{"compound": "Mg in place of one Ti atom 3.8 Å below the Si/Ti-terminated Ti5Si3(0001) surface", "method": "rev-vdW-DF2", "Δz of Mg from the topmost clean-surface atoms (positive outward) [Å]": -3.78, "off-center displacement of Mg [Å]": 0.07, "nearest-neighbor Mg–Ti distance [Å]": 2.63, "nearest-neighbor Mg–Si distance [Å]": 2.64, "Bader charge on Mg [e]": 1.49, "greatest distance moved by a host atom [Å]": 0.07}
{"compound": "Mg substituting for one Si atom in the outermost layer of the Si/Ti-terminated C54-TiSi2(131) surface", "system": "unit cell with a < b < c, Mg leaves the site during geometry optimization", "method": "rev-vdW-DF2", "Δz of Mg from the topmost clean-surface atoms (positive outward) [Å]": 0.80, "off-center displacement of Mg [Å]": 0.82, "nearest-neighbor Mg–Si distance [Å]": 2.73, "nearest-neighbor Mg–Ti distance [Å]": 2.83, "Bader charge on Mg [e]": 0.89, "greatest distance moved by a host atom [Å]": 0.09}
{"compound": "Mg_Ni defect at a site 2.0 Å under the (111) surface of ferromagnetically ordered Ni", "method": "rev-vdW-DF2", "Δz of Mg from the topmost clean-surface atoms (positive outward) [Å]": -1.95, "off-center displacement of Mg [Å]": 0.05, "nearest-neighbor Mg–Ni distance [Å]": 2.49, "Bader charge on Mg [e]": 1.50, "shift in the total slab moment [μ_B]": -2.0, "greatest distance moved by a host atom [Å]": 0.10}